{"formula": "TaNiP", "sg": "Pnma", "xc": "r²SCAN", "volume per atom [Å3/atom]": 12.8}
{"formula": "PdAuIn3", "sg": "P2/c", "case": "2:2 superlattice", "xc": "r²SCAN", "ΔHf [eV atom⁻¹]": -0.37}
{"formula": "Re2AlGaSi2", "sg": "P4mm", "case": "1:1 superlattice", "xc": "PBEsol", "volume per atom [Å3/atom]": 13.6}
{"formula": "CoPd3", "sg": "P63/mmc", "xc": "optPBE-vdW", "remark": "doubtful: it includes the strain energy of another functional's geometry", "ΔHf [eV atom⁻¹]": 0.08}
{"formula": "LaCuAuGaGe", "sg": "Imm2", "case": "3:3 superlattice", "xc": "r²SCAN", "calculated energy gap [eV]": 0.00}
{"formula": "ordered Ta0.5Nb0.5N", "sg": "Pmm2", "case": "2:2 superlattice", "xc": "HSE06", "remark": "doubtful: it includes the strain energy of another functional's geometry", "ΔHf [eV atom⁻¹]": -1.34}
{"formula": "BaCaCu2AsSb", "sg": "Pmm2", "case": "2:2 superlattice", "xc": "PBEsol", "ΔHf [eV atom⁻¹]": -0.70}
{"formula": "ordered Sn0.5Si0.5O2", "sg": "I-4m2", "xc": "r²SCAN", "remark": "doubtful", "reciprocal of the direction-averaged inverse hole effective mass [m₀]": 2.651}